compound  symmetry  system  method  remark  ionisation energy [eV]
Mo2W3S7Se3  Cm  sheet, 2 layers  DFT-LDA  doubtful  4.99
laurionite-type SrHOI  -  (010) slab, 6.3 Å film  PBEsol+D3(BJ)  -  4.99
CdAg2P2S6  -  neutral P-on-Ag antisite (P_Ag) in a sheet, 33-atom cell  r²SCAN  doubtful  5.40
half-Heusler ZnLiAs  -  (110) slab, 8.3 Å film  rev-vdW-DF2  -  4.18
Te2As2Se  R-3m  sheet, 1 layer  PBEsol+D3(BJ)  -  4.89
Al2GaAs3  Pmn2_1  (100) slab, 12.1 Å film  HSE  -  5.67
TaCa3N3  Cmcm  (001) slab, 5.1 Å film  HISS  -  3.51
RbCl2F  Cm  (010) slab, 6.9 Å film  DFT-LDA  -  6.11
YBO2Se  Cmc2_1  (100) slab, 5.6 Å film  DFT-LDA  -  5.42
InZnAgSe3  Cm  (010) slab, 8.3 Å film  BEEF-vdW  -  5.82
SrTeF6  C2/m  (100) slab, 8.9 Å film  mBEEF  -  7.90
Al4N2PAs  P3m1  (11-20) slab, 3.5 Å film  DFT-LDA  -  5.77